- nitrogen on the oxygen site near the interface of a-HfO₂ on a-InGa₃Zn₂O₈, 0.6 Å into the amorphous InGa3Zn2O8 from interface 1, at a site bonded to 1 Ga + 1 Hf + 1 Zn: HSE06 (remark: one site in one model; the glass itself may hold the carrier; includes a wider rearrangement of the stack; not converged with the cell's size; this method missed its lab check) defect level (+3/+2) above EV of a-InGa₃Zn₂O₈ 2.46 eV, depth of the (+3/+2) defect level below the conduction band edge of amorphous InGa₃Zn₂O₈ 0.40 eV, defect level (+3/+2) above EV of a-HfO₂ 1.92 eV, depth of the (+3/+2) defect level below the conduction band edge of amorphous HfO₂ 3.63 eV, defect level (+2/+1) above EV of a-InGa₃Zn₂O₈ 2.74 eV, depth of the (+2/+1) defect level below the conduction band edge of amorphous InGa₃Zn₂O₈ 0.12 eV